First-principles data

Q: What does HISS give for the ($\mathrm{v_{O}}$–$\mathrm{v_{Hf}}$) defect complex in m-HfO$_{2}$ (O site, CN = 3 (Hf), d$_{avg}$ = 2.08 Å, M = 1 μB (q = +1), 0 μB (q = 0)) (remark: such values missed their lab check)?
A: The vertical luminescence energy for conduction-band electron capture, initial defect charge +1 is 2.89 eV and the optical ionization energy (vertical) for electron detrapping from charge 0 is 6.38 eV.